r²SCAN gives the (100) surface of AlCr4Se8 (F-43m) (remark: on (100), nearest to Se) an energy of CH4's fragments side by side in r2SCAN of 1.71 eV.
r²SCAN predicts that a SrCu4Al2(310) slab (I4/mcm, #140) (remark: on (310), next to Al and Sr) has an energy of CH4's fragments side by side in r2SCAN of -0.36 eV.